DFT results

Sr2Ag3AuSn4 (P-4m2), 119Sn Mössbauer spectrum by DFT (r2SCAN) -> mean isomer shift δ with respect to CaSnO3 or SnO2 2.06 mm/s
La2 Pd1 Sn3 (Pmm2), 119Sn Mössbauer spectrum by DFT (r2SCAN) -> mean isomer shift δ with respect to CaSnO3 or SnO2 1.87 mm/s
FrSn5Cl11 (C2/m), 119Sn Mössbauer spectrum by r2SCAN+rVV10 -> mean isomer shift δ with respect to CaSnO3 or SnO2 4.12 mm/s
Ir1 La3 Sn2 (Pnma), 119Sn Mössbauer spectrum by DFT (r2SCAN) -> mean isomer shift δ with respect to CaSnO3 or SnO2 1.86 mm/s
Ni3 Sb1 Sn5 (P2/m), 119Sn Mössbauer spectrum by DFT (r2SCAN) -> mean isomer shift δ with respect to CaSnO3 or SnO2 2.30 mm/s
Au1 Fr3 Sn4 (Pmmn), 119Sn Mössbauer spectrum by DFT (r2SCAN) -> mean isomer shift δ with respect to CaSnO3 or SnO2 2.32 mm/s
La2Pd3Sn4Ge (P-4m2), 119Sn Mössbauer spectrum by DFT (r2SCAN) -> mean isomer shift δ with respect to CaSnO3 or SnO2 1.85 mm/s
I8 Sn3 Tl2 (C2/m), 119Sn Mössbauer spectrum by r2SCAN+rVV10 -> mean isomer shift δ with respect to CaSnO3 or SnO2 4.02 mm/s
La1 Nb6 Sn6 (P6/mmm), 119Sn Mössbauer spectrum by DFT (r2SCAN) -> mean isomer shift δ with respect to CaSnO3 or SnO2 1.81 mm/s
CaSn3S4 (Pm), 119Sn Mössbauer spectrum by r2SCAN+rVV10 -> mean isomer shift δ with respect to CaSnO3 or SnO2 3.44 mm/s
Ba3 Ca4 Sn4 (Immm), 119Sn Mössbauer spectrum by DFT (r2SCAN) -> mean isomer shift δ with respect to CaSnO3 or SnO2 1.85 mm/s
Ir3 Mg2 Pd1 Sn4 (P-4m2), 119Sn Mössbauer spectrum by DFT (r2SCAN) -> mean isomer shift δ with respect to CaSnO3 or SnO2 1.54 mm/s
Ga2 Hf1 Mn6 Sn4 (P6/mmm), 119Sn Mössbauer spectrum by DFT (r2SCAN) -> mean isomer shift δ with respect to CaSnO3 or SnO2 1.96 mm/s
YPd4Sn3 (Pm), 119Sn Mössbauer spectrum by DFT (r2SCAN) -> mean isomer shift δ with respect to CaSnO3 or SnO2 1.84 mm/s
Ca1 Se4 Sn3 (Pm), 119Sn Mössbauer spectrum by r2SCAN+rVV10 -> mean isomer shift δ with respect to CaSnO3 or SnO2 3.50 mm/s
Br5 Cl1 Sn3 (Cmmm), 119Sn Mössbauer spectrum by r2SCAN+rVV10 -> mean isomer shift δ with respect to CaSnO3 or SnO2 4.21 mm/s
Pd4 Sn3 Sr4 (C2/c), 119Sn Mössbauer spectrum by DFT (r2SCAN) -> mean isomer shift δ with respect to CaSnO3 or SnO2 1.78 mm/s
O12 S3 Sn2 (P-1), 119Sn Mössbauer spectrum by DFT (r2SCAN) -> mean isomer shift δ with respect to CaSnO3 or SnO2 2.04 mm/s
Ag1 Ca1 Sn1 (P-6m2), 119Sn Mössbauer spectrum by DFT (r2SCAN) -> mean isomer shift δ with respect to CaSnO3 or SnO2 1.87 mm/s
N4 P2 Sn1 (Cmm2), 119Sn Mössbauer spectrum by DFT (r2SCAN) -> mean isomer shift δ with respect to CaSnO3 or SnO2 3.09 mm/s
KAgSn2Br6 (P1), 119Sn Mössbauer spectrum by r2SCAN+rVV10 -> mean isomer shift δ with respect to CaSnO3 or SnO2 3.77 mm/s
Al1 Ca2 Pt4 Sn3 (P-4m2), 119Sn Mössbauer spectrum by DFT (r2SCAN) -> mean isomer shift δ with respect to CaSnO3 or SnO2 1.58 mm/s
Ba3 In2 Sn3 (Cmcm), 119Sn Mössbauer spectrum by DFT (r2SCAN) -> mean isomer shift δ with respect to CaSnO3 or SnO2 2.15 mm/s
Ag2 Ba3 Sn7 (Cmmm), 119Sn Mössbauer spectrum by DFT (r2SCAN) -> mean isomer shift δ with respect to CaSnO3 or SnO2 2.37 mm/s